Calculated properties

Within ωB97X-D3(BJ), the reaction of Ga(CH3)3 with N2H4 to form Ga(NH2NH)(CH3)2 and CH4 in the gas phase is found to have a Ga-N distance (new bond, first product) of 1.83 angstrom, a MBO of the newly formed Ga–N bond in product 1 of 1.14, a first product's Hirshfeld charge on gallium of 0.51 e, a length of the new hydrogen–carbon bond in the second reaction product of 1.10 angstrom and a Mayer's bond order for the new hydrogen-carbon bond in the second-listed product of 1.00.

Within B3LYP-D4/C-PCM, the 2nd intermediate in Ga-N cleavage with HF2⁻(aq) as the etching species and the Ga(OH)2(H2O)-NHGa(OH)2(H2O) cluster standing in for GaN (3 further explicit waters, etchant at 1 mol/L, a path on which the metal first binds the new group; at this point: with the bond whole and a new group other than water on the metal) is found to have a Ga-N bond distance (bond to the leaving group) of 1.958 angstrom.